TiCo6Ge6 (space group P6/mmm) by DFT-PBEsol → volume 12.5 Å³ per atom